Task: estimate the PET-OMat-S (machine-learned potential) result for an arsenic atom occupying a sulfur lattice site (As_S) (site 3 of 4) in ordered Hg₀.₂₅Zn₀.₇₅S in Pm (+2% biaxial strain in the (010) plane ({11-20} of the parent hexagonal lattice), 1 in 16 substituted).
Answer: substitution energy 1.97 eV

Q: What does PET-OMat-S (machine-learned potential) give for a platinum atom occupying a nickel lattice site (Pt_Ni) in NiIn₂ in I4/mcm (1-in-8 replacement)?
A: The substitution energy is -0.74 eV.

Q: What does DFT-PBEsol give for a vanadium atom occupying a titanium lattice site in Sr₂PbTiO₆ in P4mm (1-in-4 replacement) (remark: doubtful: it includes the strain energy of another functional's geometry)?
A: The substitution energy is 1.89 eV.

Q: What does DFT-PBEsol give for a gold atom occupying a zinc lattice site (Au_Zn) (site 2 of 2) in Cd₄Zn₂SSe₅ in P3m1 (1-in-6 replacement)?
A: The substitution energy is 2.09 eV.

Q: What does DFT-PBE give for a scandium atom occupying a magnesium lattice site (Sc_Mg) in MgInAlO₄ in R3m (1-in-4 replacement)?
A: The substitution energy is -0.52 eV.

Task: estimate the PET-MAD-S 1.6 (machine-learned potential) result for a tantalum atom occupying a molybdenum lattice site (Ta_Mo) in ReMoO₆ in P4mm (1-in-4 replacement).
Answer: substitution energy -2.84 eV

Q: What does DFT (r2SCAN) give for W substituting for Zr in HfZrTi2N4 in Pmmm (1 in 4) (remark: doubtful: it includes the strain energy of another functional's geometry)?
A: The substitution energy is 3.56 eV.

Q: What does DFT-PBEsol give for a zinc atom occupying an aluminum lattice site (Zn_Al) (site 3 of 3) in ordered Ba₀.₅Sr₀.₅Al₄ in C2/m (1-in-24 replacement)?
A: The substitution energy is -0.23 eV.

Task: estimate the SevenNet-0 (machine-learned potential) result for a scandium atom occupying a titanium lattice site (Sc_Ti) in TiB in Pnma (1-in-16 replacement).
Answer: substitution energy 0.88 eV

Q: What does DFT-PBE give for In substituting for Si in LuRu2Si2 in I4/mmm (1 in 10)?
A: The substitution energy is 2.76 eV.

Q: What does PET-OMat-S+D3(BJ) (machine-learned potential) give for an aluminum atom occupying a silicon lattice site (Al_Si) (site 1 of 2) in 4H-SiC (+1% (0001) epitaxial strain, dopant fraction 1/16)?
A: The substitution energy is 1.50 eV.

Task: estimate the DFT-PBEsol result for a magnesium atom occupying a gallium lattice site (Mg_Ga) in beta-HGaO₂ (1-in-8 replacement).
Answer: substitution energy 0.52 eV

Q: What does PET-OMat-S (machine-learned potential) give for a sulfur atom occupying a nitrogen lattice site (S_N) in δ-HfN (1-in-16 replacement)?
A: The substitution energy is 2.88 eV.

Q: What does PET-OMAD-S (machine-learned potential) give for Ge substituting for Al in NiAl in R-3m (1 in 16)?
A: The substitution energy is 0.34 eV.

Q: What does DFT (r2SCAN) give for a hafnium atom occupying a lanthanum lattice site (Hf_La) in LaLuF₆ in P2/m (1-in-4 replacement)?
A: The substitution energy is 3.60 eV.

Task: estimate the DFT-PBEsol result for B substituting for Si in ZnSiN2 in R3m (1 in 7).
Answer: substitution energy 1.40 eV